NbW2S6, two-dimensional crystal, uniaxial strain of +2.4% parallel to the shortest primitive vector, no Poisson relaxation; DFT (PBE); average DOS within approximately ±0.2 eV of the Fermi level: 0.302 states/eV per atom; energy difference ΔE with respect to the unstrained lattice: 6.873 meV/atom; σ_2D (uniaxial, tensile positive): 2.961 N/m
ordered Hf0.5Ti0.5Si2 (Amm2), under uniaxial strain of +2% in the [001] direction, other dimensions fixed; DFT (PBEsol); average DOS within approximately ±0.2 eV of the Fermi level: 0.229 states/eV per atom; energy difference ΔE with respect to the unstrained lattice: 3.519 meV/atom; uniaxial stress (tension positive): 3.691 GPa